DFT results

At the PBEsol on rescaled r2SCAN geometries level, a freestanding 0.61-nm-thick (111)-oriented thin film of cubic cobalt disilicide in Fm-3m, no. 225 (atomic layers: 6, termination: Si on Co (both surfaces), as-cut outer layer spacing: 0.77 Å, adsorbate: H (ordered, top surface), coverage: 8.2 atoms/nm², temperature: 300 K, current direction: [10-1]) (remark: not checked against measurements) shows a ballistic electrical conductance per unit transverse length of 4.28 G₀/nm, a ballistic conductance per unit area of 0.541 ×10¹⁵ S/m², a conductance per unit cross section relative to bulk in the ballistic limit of 0.673, a fraction of bulk conductivity at the same constant scattering time of 0.730 and a ballistic conductance normalised by that of the bare film for the same transport direction of 0.513.